Compound & Space group & Functional & Result \\
\hline
Mo2Re2H3 & Pbam & r²SCAN & calculated density 14.33 g/cc; energy relative to the most stable decomposition products 45 meV/atom; cohesive energy per atom 4.73 eV atom⁻¹; total DOS at the Fermi energy 0.31 per eV per atom \\
Ba$_{3}$BiSnO$_{4}$ & Cmcm & r²SCAN & calculated density 6.86 g/cc; energy relative to the most stable decomposition products 73 meV/atom; cohesive energy per atom 4.77 eV atom⁻¹; total DOS at the Fermi energy 0.13 per eV per atom \\
Ca$_{2}$Co$_{3}$RuGa$_{3}$Ge & Pmm2 & r²SCAN & calculated density 6.22 g/cc; energy relative to the most stable decomposition products 138 meV/atom; cohesive energy per atom 3.98 eV atom⁻¹; total DOS at the Fermi energy 0.40 per eV per atom \\
NaScGeS4 & Pnma & r2SCAN+rVV10 & calculated density 2.91 g/cc; energy relative to the most stable decomposition products 44 meV/atom; cohesive energy per atom 4.38 eV atom⁻¹ \\